Calculated properties

Within r2SCAN+rVV10, wz-GaN with a cation-site Sb concentration of 25% (stress-free, one quasi-random Ga36Sb12N48 cell, uniform polarization reversal through the layered hexagonal structure) (remark: not checked against measurements; an electronic state is unsure) is found to have a polarisation switching barrier of 429.1 meV per formula unit, a relative energy of the reversed state (initial state = 0, dopants not redistributed) of 42.9 meV per formula unit and a ½ΔP on switching, c-axis component of 124.0 μC/cm².
Within DFT-r2SCAN, an In atom (bonded to 4 O and 1 H; to 5 O without the defect; 1.77 Å from the defect) at an O vacancy holding one H (charge -1; as H on metal; the missing O was bonded to 3 In; nearest metals In at 1.8 Å, In at 1.9 Å, In at 2.1 Å, Ga at 3.5 Å and In at 3.7 Å) in In-Ga-Zn oxide (amorphous, 3:1:1 metal atomic ratio) (remark: such values missed their lab check, which had only other elements; a learned potential made the glass; it may ionize in a larger cell; metals trap two of the electrons, and in HSE06 such forms are almost never as stable as charge +1) is found to have an indium-115 quadrupolar coupling C_Q of 73 MHz and a quadrupolar asymmetry of 0.39.
Within HSE06 on r2SCAN geometries, an In atom (neighbours O at 2.15, 2.17, 2.18, 2.21, 2.23 and 2.24 Å; nearest metal Zn at 3.07 Å; 6.02 Å from the defect) at an O vacancy holding one H (charge 0; as H on metal; the missing O was bonded to 2 In, 1 Ga and 1 Zn; nearest metals Ga at 2.1 Å, In at 2.2 Å, Zn at 2.3 Å, In at 2.3 Å and Zn at 3.3 Å) in glassy InGaZnO4 (remark: a learned potential made the glass; the structure isn't a minimum in HSE06; it may ionize in a larger cell; this form is never the stable one in HSE06) is found to have an atomic s spin population ρ_s in the PAW sphere of 0.003 electrons, a n_p↑ − n_p↓ within the atomic PAW sphere of 0.001 electrons and a d-orbital spin population in the atom's PAW sphere of 0.000 electrons.
Within DD-PBE0, an interstitial N2 molecule in amorphous In-Zn oxide (In:Zn = 1:3) (at a site beside a void where it rests at charge 0 as an N2 molecule, with N bonded to Zn at 2.23 Å, and N bonded to Zn at 2.38 Å, Fermi level at the conduction band minimum, against N2 gas) (remark: a learned potential made the glass; not checked against measurements; without dispersion; one site in one model) is found to have a defect formation energy E^f[X^q] for q = 0 of 2.84 eV.
the gas-phase reaction GaH2(NHtBu) → GaH2(NH2) + Me2C=CH2 was studied in ωB97M-V//PBE0-D3(BJ) (remark: not checked against measurements), where its ΔrH(298 K) equals 60.5 kJ/mol, its reaction Gibbs energy, Δ_rG, at T = 298 K and p = 1 bar equals 9 kJ/mol, its reaction Gibbs energy, Δ_rG, at T = 500 K and p = 1 bar equals -28 kJ/mol and its reaction Gibbs energy, Δ_rG, at T = 700 K and p = 1 bar equals -63 kJ/mol.
gaseous SnF4(PH3) (name: tetrafluoro(phosphine)tin) was studied in ωB97M-V//ωB97X-D3(BJ), where its weight of P-centered 3p orbitals in the vertical-ionization hole orbital equals 50 %, its weight of F-centered 2p orbitals in the vertical-ionization hole orbital equals 32 %, its weight of P-centered 3s orbitals in the vertical-ionization hole orbital equals 8 %, its weight of H-centered 1s orbitals in the vertical-ionization hole orbital equals 6 % and its hole-orbital RMS radius (vertical ionisation) equals 1.9 Å.
the reaction Ni(CO)3(PH3)(g) + e⁻ → Ni(CO)3(g) + PH3⁺(g) + 2e⁻ was studied in B2GP-PLYP-D3(BJ)//ωB97X-D3(BJ) (remark: not checked against measurements), where its E_th (thermochemical, 0 K) equals 11.16 eV.
Within rev-vdW-DF2, CCCC on Si-terminated RhSi(011) (MnP prototype, axes b < a < c) is found to have a total net Bader charge summed over the adsorbate atoms of -1.67 e, a ΔΦ upon adsorption (1 adsorbate per 1.58 nm²) of 0.27 eV and a highest harmonic wavenumber of the adsorbate of 1960 cm-1.
a free pair of neutral germanium and tungsten atoms (lowest electronic state found, relative to the separate atoms) was studied in scalar-relativistic LDA (remark: not checked against measurements; lacks spin-orbit coupling, which matters here), where its pair potential V(r) at r = 1 Å equals 174.1 eV, its pair potential V(r) at r = 1.1 Å equals 109.1 eV, its pair potential V(r) at r = 1.2 Å equals 68.63 eV, its pair potential V(r) at r = 1.3 Å equals 42.97 eV, its pair potential V(r) at r = 1.4 Å equals 26.35 eV and its pair potential V(r) at r = 1.5 Å equals 15.29 eV.
Within CCSD(T)//ωB97X-D3(BJ), the gas-phase dissociative electron attachment e⁻ + MeOH → CH3 + OH⁻ (parent molecule: methanol) (remark: not checked against measurements) is found to have an E_th (thermochemical, 0 K) of 2.08 eV.
CoNb4Si in P4/mcc (r2SCAN structure) was studied in DFT-HSE06, where its average Fermi velocity equals 2.98 ×10⁵ m/s.
Within DD-RSH-CAM, an interstitial Ar atom (Ar(i)) in o-hafnium dioxide in Pca21 (remark: the carriers may be the host's own; a lower state may be missing; a charge may not be stable; the guest may have taken a host atom's site; this method missed its lab check) is found to have a trap level E_t − E_v (4+/2+) of 1.29 eV and a trap depth E_c − E_t (4+/2+) of 5.81 eV.